Computed values

When one Al atom on free-standing graphene with a four-atom hole (one C and its three neighbours) whose 6 rim atoms each carry one H is calculated with RPBE on r²SCAN+rVV10 geometries (remark: not checked against measurements), the activation energy for penetration of the sheet from the site where it lands is 1.28 eV.